Calculated properties

With r²SCAN + T-matrix and Boltzmann transport, we obtain for substitutional Cu on the B site in cubic B1 N1 (space group F-43m, #216) (defects of charge -2, ignoring scattering from mobile carriers) (remark: this method missed its lab check on dopants that give free carriers; the defect's scattering is probably a little low) a lattice thermal conductivity at 300 K (1e17 defects/cm³) of 810 W/(m K), a lattice thermal conductivity at 300 K (1e18 defects/cm³) of 783 W/(m K), a lattice thermal conductivity at 300 K (1e19 defects/cm³) of 656 W/(m K), a lattice thermal conductivity at 300 K (1e20 defects/cm³) of 334 W/(m K) and a lattice thermal conductivity at 300 K (1e21 defects/cm³) of 102 W/(m K). With HSE06 (partly with r²SCAN force constants) + T-matrix and Boltzmann transport, we obtain for substitutional Ca on the Al site in wurtzite AlN (q = -1, defect density 1×10²⁰ cm⁻³, without phonon-carrier scattering, orientational average) (remark: the same calculation in r2SCAN missed its lab check on dopants that give free carriers; the defect's scattering is probably a little low) a lattice thermal conductivity at 300 K (free paths limited by boundaries to 20 nm) of 29.1 W/(m K), a lattice thermal conductivity at 300 K (free paths limited by boundaries to 100 nm) of 60.5 W/(m K) and a lattice thermal conductivity at 300 K (free paths limited by boundaries to 1000 nm) of 99.7 W/(m K).